Calculated properties

Crystal; Symmetry; Method; Remark; Lowest optical phonon frequency at Γ (imaginary shown as negative) [cm^-1]
Co2FeMg; P4/mmm; EAM (force field); doubtful: it relaxed to a cell whose proportions differ from the given one's by over 8%; 171.3
ordered ScI₁.₅Br₁.₅; #146; SevenNet-0+D3(BJ) (machine-learned potential); -; 41.02
ZnCu₇; #10; PET-OMAD-S (machine-learned potential); -; 79.61
HfBaNCl; #160; PET-MAD-S 1.6 (machine-learned potential); -; 90.40